DFT results

With r2SCAN+rVV10, we obtain for a 4-atom Ag cluster on Mo(110), with half a layer of O in threefold hollows (2×1) (unreacted with the surface) (remark: this method missed its lab check; a larger cell may hold a lower, longer shape) an energy of the non-flat (heaped or upright) geometry referenced to the flat-lying geometry of 0.09 eV. Calculations on rhenium cluster (n = 2) on a bare RuAl(110) substrate (adsorption only, no surface reaction) with r2SCAN+rVV10 (remark: this method missed its lab check; the slab's magnetism may be an artefact) yield an energy of the non-flat (heaped or upright) geometry referenced to the flat-lying geometry of 3.18 eV. With r2SCAN+rVV10, we obtain for Zn 5-atom cluster supported on TiN(111) with a complete O layer occupying the next layer of N sites (adsorption only, no surface reaction) (remark: this method missed its lab check; a larger cell may hold a lower, longer shape; an idealized termination) an energy of the non-flat (heaped or upright) geometry referenced to the flat-lying geometry of 0.02 eV. Calculations on a Co cluster of 6 atoms on the Si(111) surface, each top Si site bearing a single CH3 (adsorption only, no surface reaction) with r2SCAN+rVV10 (remark: this method missed its lab check; may include a change of the surface itself; an atom lies within the surface; the lowest form lies wholly beneath the top layer; a larger cell may hold a lower, longer shape; the flat form isn't level) yield an energy of the non-flat (heaped or upright) geometry referenced to the flat-lying geometry of -0.73 eV. With PBEsol, we obtain for a 3-atom In cluster on bare rutile TiO2(110) (unreacted with the surface) (remark: the same calculation in r2SCAN+rVV10 missed its lab check; the program warned about an electronic state; depends on the slab's thickness) an energy of the non-flat (heaped or upright) geometry referenced to the flat-lying geometry of 0.47 eV. With HSE06+D3(BJ)//r2SCAN+rVV10, we obtain for an adsorbed magnesium cluster of 6 atoms on single-layer MoSe2 (adsorption only, no surface reaction) (remark: the same calculation in r2SCAN+rVV10 missed its lab check; a larger cell may hold a lower, longer shape; rests on an intact structure that is metastable against reacting with the surface) an energy of the non-flat (heaped or upright) geometry referenced to the flat-lying geometry of 0.29 eV. With PBEsol, we obtain for a 4-atom Re cluster on Ag(111) (unreacted with the surface) (remark: the same calculation in r2SCAN+rVV10 missed its lab check) an energy of the non-flat (heaped or upright) geometry referenced to the flat-lying geometry of 0.64 eV. Calculations on niobium cluster (n = 2) on a bare GaAs(110) substrate (adsorption only, no surface reaction) with rev-vdW-DF2 (remark: the same calculation in r2SCAN+rVV10 missed its lab check; an atom lies within the surface; rests on an intact structure that is metastable against reacting with the surface) yield an energy of the non-flat (heaped or upright) geometry referenced to the flat-lying geometry of -0.23 eV.